Simulation summary

According to r²SCAN+rVV10, tetragonal GeO2(110) covered by hexagonal C(0001), coincidence cell 3 has a shortest nearest-neighbor distance across the interface of 2.92 Å and an interface dipole of -1.59 eV.
At the r²SCAN+rVV10 level, cubic Si(100) covered by rhombohedral TlBiS2(10-14) shows a shortest nearest-neighbor distance across the interface of 2.14 Å and an interface dipole of -0.665 eV.